First-principles data

FeCl2 (ferrous chloride), 2D form by rVV10 -> net magnetic moment μ 1.33 μB per atom